DFT results

formula, system, functional, remark, ΔE_ads relative to the clean surface (positive = weaker adsorption) [eV]
CH3OH adsorbed on Ru(10-15) precovered with 0.6 cymene per nm², "1.69 nm² cell, cymene: p-cymene", RPBE//rev-vdW-DF2, the same calculation in rev-vdW-DF2 missed its lab check on clean surfaces; the search may have missed a lower arrangement of the layer; the clean surface's cell may differ in width, 0.11
N2 adsorbed on Rh(111) precovered with 1.3 hfac per nm², "1.57 nm² cell, hfac: hexafluoroacetylacetonate", r²SCAN+rVV10//rev-vdW-DF2, the same calculation in rev-vdW-DF2 missed its lab check on clean surfaces; the slab's lower magnetic state isn't used; the clean surface's cell may differ in width, -0.07
"Mo(321) precovered with 10.8 O per nm², with adsorbed Mo(N(CH3)2)4", 1.67 nm² surface supercell, rev-vdW-DF2, "this method missed its lab check on clean surfaces; the layer rearranges into a higher form than its reference, and a lower one may exist; an adsorbed state may be short-lived", 1.09